Simulation summary

Compound & Space group & System & Theory & Remark & Result \\
\hline
Ti3Pt2Zn & Pmma & Hf substituting for Ti (next to 4 Pt, 4 Ti and 4 Zn), 1 in 12 & optB86b-vdW & doubtful: it includes the strain energy of another functional's geometry & energy of substitution 0.18 eV \\
tetragonal ordered PbSe0.5Te0.5 & I4_1/amd, No. 141 & (100) facet, 9.4 Å thick film & HISS & - & electron affinity 3.65 eV \\
trigonal Hf2TiSe6 & P-31m, No. 162 & - & optB86b-vdW & doubtful: it includes the strain energy of another functional's geometry & formation energy from the elements -1.27 eV per atom \\
As2Te3 & - & 2D sheet & HSE06 & - & electron affinity 4.13 eV \\
tetragonal ScVAu4 & P4/mmm, No. 123 & neutral scandium-site vacancy, relative to the pure elements, supercell of 24 atoms & PBEsol & - & formation energy 3.63 eV \\
rhombohedral Pb3Sn2Se2Te3 & R3m, No. 160 & (11-20) facet, 8.8 Å thick film & vdW-DF-cx & doubtful: it includes the strain energy of another functional's geometry & surface formation energy 0.47 J/m² \\
tetragonal ordered CaIrGe0.5Si0.5 & P4mm, No. 99 & neutral iridium-site vacancy, supercell size: 24 atoms & r²SCAN & - & N(E) within ~0.4 eV of EF 0.470 states/eV per atom \\
trigonal Pu2O2S & P-3m1, No. 164 & - & PBEsol+SOC & doubtful: the moment doesn't fit the electron count, so bands are partly filled on this k-mesh & max. atomic spin moment ms 4.550 μ_B; magnitude of the largest atomic orbital magnetic moment 2.121 μ_B \\